First-principles data

RPBE//rev-vdW-DF2 gives MoO(CH₃)Cl₂* → Mo(CH₃)Cl₂* + O* on Mo(110) (remark: this method puts whole depositions too far uphill; a bond is so stretched that an adsorbate may be little more than its pieces) a ΔE_rxn (species adsorbed separately) of -0.13 eV.

HSE06-D3(BJ)//r2SCAN+rVV10 gives the reaction OH* + EtOH → OEt* + H2O (EtOH = ethanol) on a-TiO₂ slab with 4.1 surface OH per nm² (1.46 nm² surface unit cell) (remark: not checked against measurements; one patch of a glass that a learned potential made) a reaction energy from the separated reactants to the adsorbed products of -0.57 eV, an E(separated products) − E(separated reactants) of 0.11 eV and a gaseous product desorption energy of 0.68 eV.